Simulation summary

At the B3LYP-D4/C-PCM with no outer waters level, aqueous [Ge(C6H4NO2)(OH)3(H2O)] (distorted octahedral, singlet, ligand bound by 1 carboxyl O and 1 ring N; ligand, in any protonation state: picolinate) shows a bond length from Ge to the ligand's carboxyl O of 1.953 Å, a bond length from Ge to the ligand's ring N of 2.053 Å, a shortest bond length from Ge to hydroxide of 1.822 Å, a longest bond length from Ge to hydroxide of 1.827 Å and a bond length from Ge to water of 2.307 Å.